Crystal  Symmetry  Case  Method  Remark  Result
amorphous SiO2 with 4.1×10¹⁴ OH/cm²  -  reaction O-H* + Si2Cl6 → O-Si(SiCl3)Cl2* + HCl at a full inhibitor layer of (dimethylamino)trimethylsilane (bound by SiMe3(NMe2) + H* → SiC3H9* + C2H7N; 2.8 per nm²), 1.45 nm² periodic slab model  r²SCAN+rVV10  not checked against measurements; one patch of a glass that a learned potential made; the slab has a lower form  TS energy relative to separated reactants 1.93 eV; reaction barrier from the adsorbed state 2.43 eV; shift of the transition-state energy by the inhibitor, inhibited less uninhibited surface, each at its best site 1.91 eV; reaction energy before product desorption, relative to the separated reactants 0.71 eV; E(separated products) − E(separated reactants) 0.93 eV
gaseous CHFClBr⁺  -  doublet, cation of: bromochlorofluoromethane  ωB97X-D3(BJ)  -  stockholder (Hirshfeld) charge on C 0.14 e; stockholder (Hirshfeld) charge on H 0.12 e; stockholder (Hirshfeld) charge on F 0.01 e; stockholder (Hirshfeld) charge on Cl 0.27 e; stockholder (Hirshfeld) charge on Br 0.45 e; Hirshfeld spin on C 0.01
clean Cu(111)  -  reaction [C4H10N]* + HfCp(NMe2)3 → NMe2* + [C4H10N]Hf(C5H5)(NMe2)2 (HfCp(NMe2)3 = (cyclopentadienyl)tris(dimethylamido)hafnium) at a full inhibitor layer of butylamine (bound by BuNH2 → C4H10N* + ½ H2; 6.1 per nm²), 1.48 nm² periodic slab model  r²SCAN+rVV10  not checked against measurements; a surface atom is drawn up, over an unknown barrier; an inhibitor lifts off the surface, over an unknown barrier; from a constrained structure, not a true saddle  TS energy relative to separated reactants 2.76 eV; reaction barrier from the adsorbed state 3.24 eV
carborundum  No. 186  4H, uniaxial tensile stress along [10-10]  r2SCAN meta-GGA  -  d(Si–C) of the most stretched bond at tensile strain ε = 12.5% 2.082 Å; d(Si–C) of the most stretched bond at tensile strain ε = 15% 2.143 Å; d(Si–C) of the most stretched bond at tensile strain ε = 17.5% 2.224 Å; d(Si–C) of the most stretched bond at tensile strain ε = 18.8% 2.270 Å; d(Si–C) of the most stretched bond at tensile strain ε = 20% 2.328 Å
Sn(NMe2)4 adsorbed on fluorinated monoclinic ZrO2(-111), with 18.0 F per nm²  -  coverage 0.75 per nm², intact  r²SCAN+rVV10  the surface is metastable, as it has a lower form; a bond of the surface opens  adsorbate net charge from Bader analysis 0.33 e; vacuum level shift upon adsorption -2.47 eV
clean Ru(0001)  -  reaction AlMe3 → AlMe2* + Me* (AlMe3 = trimethylaluminium) at a full inhibitor layer of (dimethylamino)trimethylsilane (bound by SiMe3(NMe2) → SiC5H14N* + ½ H2; 1.9 per nm²), lateral cell area 1.57 nm², under 10 Pa of gas  transition-state theory on r²SCAN+rVV10  not checked against measurements; from a constrained structure, not a true saddle; other bonds change too; the inhibitors move aside, over an unknown barrier; the top may be a constrained point on the way into the layer; with estimated vibrations  Arrhenius activation energy at 250 °C, relative to the adsorbed state 0.49 eV; lg(A/s⁻¹) for the forward reaction of the adsorbed reactant, T = 250 °C 13.5; log10 of the rate constant from the adsorbed state in s⁻¹ at 250 °C 8.8; log10(k_−1/s⁻¹) for the reverse step at 250 °C -0.9; log10 of the forward rate per site in s⁻¹ at 250 °C, ignoring the reverse reaction 2.4
Si28B6P4O75 model of BPSG with three B and two P for every 14 Si  -  reaction P=O + H2O → P(OH)-OH of one molecule with one P=O bond, at one 1.45 Å bond picked as typical, with the attacked P bonded to O at 1.45, O at 1.57, O at 1.57 and O at 1.58 Å, and the double bond's O to P at 1.45 Å, the 2nd of 2 such  r²SCAN+rVV10  the glass is a bond-switching model  zero-point energy correction to the pre-reaction complex energy (relative to the free gas and the empty glass) 0.08 eV; ZPE of the transition state minus that of the free gas and the empty glass -0.01 eV; ZPE correction to ΔE_rxn (relative to the separated gas molecule and glass) 0.14 eV
elemental silicon  -  nearest-neighbor N_{Si}–V_{Si} pair, charge 0, spin 1/2, about Cs symmetry, nucleus: Si with 4 Si at 2.35 to 2.37 Å, 3.82 Å from the atom with the most spin, mean of 2 alike  PBEsol on HSE06 geometries  the isotropic part lacks core polarization  Fermi-contact hyperfine coupling a for silicon-29 -26.2 MHz; ²⁹Si anisotropic hyperfine parameter b (with A∥ = a + 2b) -4.11 MHz